{"formula": "amorphous InGaZnO4", "case": "O atom (bonded to 3 In and 1 Zn at 1.94 to 2.25 Å), quenched, defect-free, sample ID 3", "xc": "r²SCAN with semicore states", "remark": "such values missed their lab check; a learned potential made the glass", "quadrupole coupling C_Q of ¹⁷O [MHz]": -1.60}